| crystal | space group | theory | crystal density [g/cm^3] | signed distance to the hull of all other phases (positive above) [meV atom⁻¹] | cohesion energy [eV/atom] | D(E_F) [per eV per atom] |
|---|---|---|---|---|---|---|
| HfMo2O6 | P21 | r2SCAN meta-GGA | 7.45 | 82 | 6.44 | 0.07 |